Simulation summary

We ran DFT-r2SCAN on bismuth interstitial in methylated silica glass (SiCOH) with two methyls per three silicon atoms (charge 0, mean over cells) (remark: not checked against measurements; the glass is a bond-switching model) and found that its diffusion barrier for 10 Å of travel starting at the global-minimum site is 1.20 eV.

We ran ωB97M-V//r2SCAN+rVV10 on the etch reaction LaCl3(s) + THF(g) → LaCl3(THF)(g) of bulk LaCl3 (P63/m) (remark: only r2SCAN+rVV10 has a lab check's verdict) and found that its net reaction energy per atom removed is 2.40 eV.

We ran rev-vdW-DF2 on the band of the antisymmetric N-H stretch of NH2 bonded to Si (one mode per cell) at the reacting site after the step N-H* + MoF6 → N-MoF5* + HF on β-Si3N4(0001) with 6.0 NH2 and 6.0 NH per nm² (1.5 nm² cell) (remark: the product may have lower forms) and found that its ⟨d⟩ of the stretching bonds is 1.022 angstrom.

When Oᵢ migration in Al1 C1 Ti2 (P6₃/mmc, no. 194) (in the fastest direction, within the (001) plane) is calculated with r2SCAN+rVV10 + harmonic transition-state theory on rescaled r2SCAN geometries and vibrations (remark: not checked against measurements; one saddle of the network is mostly a move of host atoms, with an assumed prefactor; reaching this path from the most stable site may cost more), the common logarithm of the diffusion constant in m² s⁻¹ at 100 °C is -25.6, the common logarithm of the diffusion constant in m² s⁻¹ at 400 °C is -16.8, the common logarithm of the diffusion constant in m² s⁻¹ at 800 °C is -12.7, the activation energy for diffusion from the Arrhenius slope at 400 °C is 1.47 eV and the log10 of the diffusion pre-exponential factor D_0 (m²/s) at 400 °C is -5.8.

When [Ca(NO₃)(H₂O)₆]+ in aqueous media (distorted dodecahedral, singlet, ligand bound by 2 O; ligand, in any protonation state: nitrate) is calculated with B3LYP-D4/C-PCM with no outer waters, the d(O–H) of the most positively charged hydrogen is 0.970 angstrom, the ZPE is 412.6 kJ/mol and the coordination number of Ca is 8.

When the second transition state in the aqueous oxidation of the Si-Sb bond of SiH2(OH)-SbH2 (a cluster model of antimony-doped silicon) by peracetic acid (3 further explicit waters, etchant at 1 mol/L, multistep oxidation; at this point: H transfer) is calculated with B3LYP-D4/C-PCM, the Si–Sb distance to the leaving group is 2.649 angstrom and the magnitude of the imaginary vibrational frequency is 584 cm-1.

We ran HSE06 (partly with r2SCAN force constants) + T-matrix and Boltzmann transport on the I_As defect in As1 Ga1 (charge +2, no free-carrier scattering, 1e20 defects/cm³) (remark: the same calculation in r2SCAN missed its lab check on dopants that give free carriers; the defect's scattering is probably a little low) and found that its mean phonon scattering rate at 0.5 THz due solely to defect-induced IFC changes is 0.041 ns⁻¹, its mean phonon scattering rate at 1 THz due solely to defect-induced IFC changes is 0.84 ns⁻¹, its mean phonon scattering rate at 1.5 THz due solely to defect-induced IFC changes is 8.6 ns⁻¹, its mean phonon scattering rate at 2 THz due solely to defect-induced IFC changes is 46 ns⁻¹, its mean phonon scattering rate at 3 THz due solely to defect-induced IFC changes is 35 ns⁻¹ and its mean phonon scattering rate at 4 THz due solely to defect-induced IFC changes is 180 ns⁻¹.

We ran r2SCAN+rVV10 on wurtzite AlN with Nd on 8.33% of the cation sites (stress-free, one quasi-random Al44Nd4N48 cell) and found that its cell volume per cation is 22.07 Å^3, its c/a ratio is 1.593 and its ⟨u⟩ is 0.3832.

We ran rev-vdW-DF2//r2SCAN+rVV10 on the reaction SiH3Cl(g) → SiH2Cl* + H* (dissociative adsorption) at two neighbouring atoms of a step's edge (bare Si and bare Si) on otherwise H-covered Si(001)-(2×1) with SB steps (nonrebonded) (4.73 nm² cell) (remark: not checked against measurements) and found that its adsorption energy before reaction (negative if bound) is -0.30 eV and its overall reaction energy, from the separated reactants to the product is -2.38 eV.

When the B_i–P_Cu defect pair in Cu (Fm3̄m, no. 225) (108-site supercell, 4.03 Å apart, sharing 1 host neighbour, B beside 6 Cu) is calculated with DFT-r2SCAN, the off-center displacement of P is 0.08 angstrom.

When BaTaSe3 (P63/mmc) (r2SCAN structure) is calculated with PBEsol + Boltzmann transport with a constant relaxation time (remark: the same calculation in r2SCAN missed its lab check on Hall coefficients for a constant mean free path; without dispersion, so weakly bound layers or chains may lie too far apart; so anisotropic that a polycrystal's value can lie far from the mean), the normal Hall coefficient at 295 K (low field along a, negative for n-type conduction) is -1.48 ×10⁻¹⁰ m³/C, the normal Hall coefficient at 295 K in a weak magnetic field parallel to c (negative for n-type conduction) is -35.4 ×10⁻¹⁰ m³/C and the ordinary Hall effect (OHE) coefficient averaged over orientations at 295 K (weak field, negative for electrons) is -12.8 ×10⁻¹⁰ m³/C.

We ran TASK on near-interfacial oxygen vacancy in the Al₂O₃/GaN(0001) system (1.1 Å into the amorphous Al2O3 from interface 1, the Ga face, (0001), of GaN against Al2O3, at a site bonded to 2 Al + 1 Ga) (remark: one site in one model; includes a wider rearrangement of the stack; a lower structure may be missing; the same calculation in HSE06 missed its lab check) and found that its (+2/0) charge transition level above the VBM of GaN is 1.77 eV.

When the gas-phase dissociation Ti(OtBu)2 → Ti(OtBu) + OtBu is calculated with B2GP-PLYP-D3(BJ)//ωB97X-D3(BJ) (remark: not checked against measurements; a ground state's spin is unsure; spin-contaminated), the ΔE_diss(0 K) is 5.29 eV.

We ran RPBE//rev-vdW-DF2 on the elementary step CH₂CNHC* + * → CH₂CNC* + H* on Ru(0001) (remark: not checked against measurements) and found that its ΔE of reaction with adsorbates at infinite separation is 0.02 eV.

When one Ru atom filling a single Si vacancy in the top atomic layer of the Si-terminated (011) facet of PtSi (axes b < a < c, Ru relaxes off the site) is calculated with rev-vdW-DF2 (remark: this method missed its lab check on pure metals), the formation energy of substitutional Ru on the Si site (referenced to the elemental solids) is 2.36 eV and the energy change on moving the impurity to this site from an equivalent site 5.1 Å below the surface is -0.37 eV.

We ran r2SCAN + a Boltzmann size-effect model on rock-salt NbC (Fm-3m) ((111) top surface, current along [10-1], single crystal with fully diffuse surfaces) (remark: not checked against measurements; its bulk resistivity comes from a calculation that missed its lab check) and found that its electrical resistivity at T = 295 K for a square cross-section interconnect line with 5 nm width is 38.9 μΩ-cm, its electrical resistivity at T = 295 K for a square cross-section interconnect line with 10 nm width is 31.3 μΩ-cm and its electrical resistivity at T = 295 K for a square cross-section interconnect line with 20 nm width is 27.8 μΩ-cm.

We ran ωB97M(2)//PBE0-D3(BJ) on the gas-phase reaction Mg(nPr)2 → Mg(nPr) + nPr (remark: not checked against measurements) and found that its bond dissociation enthalpy at 298 K is 239.9 kJ/mol.

When Sn_Ga with an additional F near the a-SiO₂/a-InGaZnO₄ interface, model 2 (6.3 Å into the amorphous InGaZnO4 from interface 1) is calculated with DFT-r2SCAN (remark: one site in one model; shallow levels aren't counted; includes a wider rearrangement of the stack), the equilibrium charge state over the entire bandgap of amorphous InGaZnO₄ is 0.00 e.

When the reaction MoOF4(g) + 1/2 (CH3)2NNH2(g) → Mo(s) + CO(g) + 1/2 N2(g) + 4 HF(g) is calculated with CCSD(T) with measured sublimation enthalpies, the ΔH_298K for the reaction is 0.42 eV.

When the Moᵢ defect in rhombohedral AlF₃ is calculated with DFT-r2SCAN, the nearest-neighbor Mo-F distance (charge state -2) is 1.99 angstrom.

When a Ga atom (neighbours O at 1.87, 1.88 and 1.91 Å; nearest metal Ga at 3.19 Å; 1.82 Å from the defect) with the most spin in its sphere at an O vacancy (charge +1; the missing O was bonded to 3 In and 1 Ga; nearest metals Ga at 1.8 Å, In at 2.3 Å, In at 2.6 Å, In at 2.7 Å and Ga at 3.6 Å) in amorphous In-Ga oxide (In:Ga = 1:1) is calculated with LAK on r2SCAN geometries (remark: a learned potential made the glass; this form is never the stable one in HSE06), the l = 0 component of the spin population in the atom's PAW augmentation sphere is 0.124 electrons, the p component of the local spin magnetization in the PAW sphere is 0.098 electrons and the d contribution to the atomic spin moment inside the PAW sphere is 0.006 electrons.

We ran DD-RSH-CAM on Ta on Ge's site in alpha-GeSe (Pnma) and found that its nearest-neighbor Ta-Se distance (charge state +3) is 2.37 angstrom, its magnitude of the Ta displacement from its lattice site for defect charge +3 is 2.21 angstrom, its nearest-neighbor Ta-Se distance (charge state +2) is 2.61 angstrom, its magnitude of the Ta displacement from its lattice site for defect charge +2 is 0.55 angstrom, its nearest-neighbor Ta-Se distance (charge state +1) is 2.60 angstrom and its magnitude of the Ta displacement from its lattice site for defect charge +1 is 0.60 angstrom.

When gaseous InH2(tBu) (name: (tert-butyl)dihydridoindium) is calculated with binary-encounter-Bethe (BEB) theory on Hartree-Fock orbitals with an ωB97M-V threshold (remark: not checked against measurements), the 10 eV total electron ionisation (EI) cross-section is 0.295 Å², the 12 eV total electron ionisation (EI) cross-section is 0.872 Å², the 15 eV total electron ionisation (EI) cross-section is 2.32 Å², the 20 eV total electron ionisation (EI) cross-section is 5.78 Å², the 30 eV total electron ionisation (EI) cross-section is 10.7 Å² and the 50 eV total electron ionisation (EI) cross-section is 14.8 Å².

When a metal with a share of the trapped electrons at interstitial H (charge -1; with two electrons trapped on metals) in amorphous gallium zinc oxide with an atomic Ga:Zn ratio of 2:1 is calculated with r2SCAN ΔSCF (remark: not checked against measurements; a learned potential made the glass; without the cell's charged background, about 0.2 eV higher per unit of positive charge; most sites include a lasting rearrangement of the glass; most sites are probably less stable than at charge +1), the site-averaged Ga 2p CLS (7 Ga sites, site BE minus mean Ga BE in the defect-free film) is -0.49 eV, the Ga 2p BE shift vs. the defect-free film's Ga mean (lowest of 7 Ga sites) is -0.79 eV and the Ga 2p binding energy minus its mean over Ga atoms in the defect-free film, highest of 7 sites where the atom in question is Ga is -0.19 eV.

We ran LC-ωPBE-D3(BJ)/SMD//B3LYP-D4 with no outer waters on the aqueous conversion of [Cd(NO3)2(H2O)4] (pentagonal bipyramidal, singlet, ligand bound by 3 O) to [Cd(NO3)2(H2O)3] (pentagonal bipyramidal, singlet, ligand bound by 4 O) (balanced by liquid water; ligand, in any protonation state: nitrate) (remark: not checked against measurements) and found that its standard Gibbs energy change (ΔG°, 25 °C) is -6.9 kJ/mol.

When the gas-phase reaction As(iPr)3 → As(iPr)2 + iPr is calculated with a collision-limit estimate on PBE0-D3(BJ) (remark: not checked against measurements), the upper-bound log10 k(p→∞) at 200 °C, with k in s⁻¹ is -4.7, the upper-bound log10 k(p→∞) at 300 °C, with k in s⁻¹ is -0.4 and the upper-bound log10 k(p→∞) at 400 °C, with k in s⁻¹ is 2.7.

When the hydrolytic cleavage of the Si–F bond in SiH₃-F in liquid water (3 further explicit waters, in pure water, associative path) is calculated with LC-ωPBE-D3(BJ)/SMD//B3LYP-D4 (remark: this method missed its lab check; in ωB97M-V/SMD it lies below a neighboring minimum, so is no barrier from that side), the Gibbs energy ΔG at 25 °C of transition state 2 (2 hydrogen transfers) referenced to infinitely separated reactants is 56.3 kJ/mol and the Gibbs free energy of the third transition state (Si–F cleavage with 2 H transfers) relative to the separated reactants at 25 °C is 57.5 kJ/mol.

When wurtzite AlN with 6.25% Mg on the cation sublattice compensated by V_N on 2.08% of N sites (stress-free, one quasi-random Al45Mg3N47 cell) is calculated with DFT (LDA) (remark: the same calculation in r2SCAN+rVV10 missed its lab check), the ion-clamped dielectric constant perpendicular to c is 4.56 and the electronic contribution-only relative permittivity ε_∞,33, 3 ∥ c is 4.84.

When a Zn atom (bonded to 4 O at 1.92 to 2.03 Å) in amorphous In-Ga-Zn oxide (In:Ga:Zn = 3:1:1) (defect-free, quenched sample 1) is calculated with LAK on r2SCAN geometries (remark: such values missed their lab check; a learned potential made the glass), the ⁶⁷Zn NQCC (C_Q) is 14.5 MHz.

We ran HSE06 on r2SCAN geometries on interstitial Al in amorphous Y₂O₃ (Fermi level at mid-gap) (remark: not checked against measurements; a learned potential made the glass) and found that its thermodynamically stable charge state is 3 e.

When the reaction CoH₂Cl(g) → CoHCl(g) + H(g) is calculated with B2GP-PLYP-D3(BJ)//ωB97X-D3(BJ) (remark: not checked against measurements; a ground state's spin is unsure; a species has a lower, rearranged form), the ΔE_diss(0 K) is 0.87 eV.

When the cleavage of the B–O bond of [B(OH)F₂-OSiH₃]⁻ (a cluster model for borosilicate glass) by HF₂⁻ in water (3 further explicit waters, etchant at 1 mol/L, dissociative path) is calculated with PBE0-D3(BJ)/SMD//B3LYP-D4 (remark: this method missed its lab check; in ωB97M-V/SMD it lies below a neighboring minimum, so is no barrier from that side; continuum solvation is poor at so high a charge), the Gibbs energy of the first transition state relative to the separated reactants (B-O breaks and H transfer, 25 °C) is 87.4 kJ/mol.